First-principles data

Q: What does r2SCAN+rVV10 give for HfPd2Al in P6_3/mmc?
A: The density of states within about 0.2 eV of the Fermi level is 0.507 states/eV per atom.

Q: What does DFT (r2SCAN) give for InAlPSb in P-4m2?
A: The mean electron effective mass is 0.14 m_e.

Task: estimate the DFT (PBEsol) result for A15 V3Pd in Pm-3n.
Answer: density of states within about 0.2 eV of the Fermi level 1.613 states/eV per atom, shear modulus (Hill average) 84.62 GPa, Young's modulus (Hill average) 224.5 GPa, elastic constant C11 379.4 GPa, elastic constant C12 134.1 GPa and elastic constant C44 65.74 GPa

Task: estimate the DFT (r2SCAN) result for In2Al5P5Sb2 in R3m.
Answer: density 3.710 g/cm³, mean distance to the nearest neighbour 2.462 Å, lattice constant a 4.096 Å, lattice constant c 70.52 Å and mean distance from the Sb site to its 4 nearest neighbours 2.602 Å

Task: estimate the DFT (r2SCAN) result for Sn2Zn2TeSSe2 in P3m1 (at p = 6 GPa).
Answer: calculated band gap 0.00 eV

Task: estimate the rev-vdW-DF2 result for InGa5Te3Se3 in Cm.
Answer: hole mass (harmonic mean over directions) 0.278 m_e

Task: estimate the DFT (PBEsol) result for Ga4Al3N3As4 in Imm2 (+3% biaxial strain in (010), no Poisson relaxation).
Answer: calculated band gap 0.00 eV

Q: What does DFT (r2SCAN) give for Mo3IrN in Pm-3m?
A: The formation energy is -0.25 eV/atom.

Q: What does DFT (PBEsol) give for Ti3Ag3Ni2 in R-3m?
A: The density of states within about 0.2 eV of the Fermi level is 1.148 states/eV per atom.

Task: estimate the DFT (r2SCAN) result for Rb4SiO4 (rubidium orthosilicate) in P-1 (-2% uniaxial deformation along [100]).
Answer: energy relative to the unstrained cell 0.805 meV/atom and uniaxial stress, positive in tension -0.611 GPa

Task: estimate the DFT (PBEsol) result for RuAsS in P21 (on the lattice of RuAsSe).
Answer: hole mass (harmonic mean over directions) 1.311 m_e

Task: estimate the SCAN result for ZrTa2Fe3 in P4/mmm.
Answer: density of states within about 0.2 eV of the Fermi level 0.559 states/eV per atom, spin polarisation near the Fermi level 50.83 % and largest spin moment on one atom 1.304 μB

Task: estimate the hybrid DFT (HSE06) result for Mn2Pd3Ag4Au2 in C2/m (moments aligned ferromagnetically).
Answer: volume 16.6 Å³/atom

Q: What does r2SCAN+rVV10 give for V2MoSe2Te4 in P3m1 (using the Nb2MoSe2Te4 cell parameters)?
A: The mean distance to the nearest neighbour is 2.661 Å and the mean distance from the V site to its 6 nearest neighbours is 2.696 Å.

Task: estimate the DFT (r2SCAN) result for In4NP2As in Pmm2 (ordered Pmm2 structure with 29% unlike-atom pairs).
Answer: volume 23.4 Å³/atom

Q: What does DFT (PBEsol) give for CrGaF6 in P-3?
A: The formation energy is -2.60 eV/atom.

Task: estimate the r2SCAN+rVV10 result for Ti4CuNi in P4/mmm.
Answer: volume 14.7 Å³/atom

Q: What does hybrid DFT (HSE06) give for CuAgCdSiSe2Te2 in Ama2?
A: The volume is 27.0 Å³/atom.

Q: What does mTASK give for C7H7Cl2CuN7 in P-1 (at p = 1.5 GPa)?
A: The net magnetic moment is 0.04 μB/atom.

Task: estimate the DFT (PBEsol) result for PtPd2Ga in P4/mmm.
Answer: density of states within about 0.2 eV of the Fermi level 0.863 states/eV per atom, mean Fermi velocity 3.349 10⁵ m/s, shear modulus (Hill average) 64.47 GPa, Young's modulus (Hill average) 175.4 GPa, elastic constant C11 259.8 GPa and elastic constant C12 180.7 GPa

Q: What does optB88-vdW+U give for Cd4ZnSeTe4 in Cm?
A: The calculated band gap is 0.60 eV.

Task: estimate the r2SCAN0 result for FeBi2F8 in C2/m.
Answer: calculated band gap 4.18 eV

Q: What does hybrid DFT (HSE06) give for SrAgCl6 in R-3m?
A: The calculated band gap is 0.00 eV.

Task: estimate the PET-OMat-S (machine-learned potential) result for SnGe11 in C222.
Answer: lowest optical phonon at the zone centre (negative if imaginary) 58.26 cm⁻¹